clean Co(0001), surface Co atom (bonded to 2 H and 9 Co; 0.1 Å above the adsorbate-free surface's top heavy atom) beside reacted Si2H6 (split into H4Si2 (on Co) and 2 × H (on Co)), surface concentration Γ = 1.19 nm⁻² / r2SCAN ΔSCF on r2SCAN+rVV10 geometries (remark: its lab check passed, but had no case like this; other products may be lower; about the mean of a spin-split line) / Co 2p3/2 binding energy shift relative to the substrate peak 0.01 eV / Co 2p3/2 BE shift from the substrate line (initial-state part only) 0.04 eV / Co 2p3/2 final-state shift vs. the substrate line -0.03 eV
clean CoSi2(111) surface with Si–Co–Si trilayer termination, surface Co atom (bonded to 7 Si, and to S of the adsorbate; 0.4 Å below the adsorbate-free surface's top heavy atom) beside reacted SF4 (split into FS (on Co and Si) and 3 × F (on Si)), surface concentration Γ = 0.91 nm⁻² / PBEsol ΔSCF on r2SCAN+rVV10 geometries (remark: its lab check passed, but had no case like this; other products may be lower) / Co 2p3/2 binding energy shift relative to the substrate peak 0.13 eV
clean Ru(0001), Co atom (in C6H5CoO; bonded to 6 C, and to 3 Ru of the surface) of reacted CoCp(CO)2 (split into C6H5CoO (on Ru) and CO (on Ru)), surface concentration Γ = 0.99 nm⁻² / PBEsol ΔSCF on r2SCAN+rVV10 geometries (remark: not checked against measurements; other products may be lower; less sure for a transition metal in a compound) / core-level Co 2p3/2 binding-energy shift (relative to Co bonded to 7 C in gaseous CoCp(CO)2, after adding the adsorbate-free surface's work function) -2.46 eV